Simulation summary

Cs₂LiBr₃ [I4̄m2, tetragonal]; r2SCAN+rVV10; theoretical VBM–CBM gap 5.3 eV
CaHf3Se6Cl2 [R-3m]; DD-r2SCANH with spin-orbit coupling; theoretical VBM–CBM gap 1.5 eV